{"compound": "Ba1 Bi1 F7 Sn1", "space_group": "P1̄, triclinic", "method": "r2SCAN+rVV10", "ΔEf [eV atom⁻¹]": -3.10}